crystal  system  functional  remark  +6/+5 trap level above the valence band edge of amorphous In2O3 [eV]
O vacancy next to 2 substitutional N on 2 neighboring O sites, near the interface of amorphous HfO2 on amorphous In2O3  1.3 Å into the amorphous In2O3 from interface 1  DFT (r2SCAN)  one site in one model; the glass itself may hold the carrier; the defect moves or rebonds away from this site; an unsure charge correction; the same calculation in HSE06 missed its lab check  0.85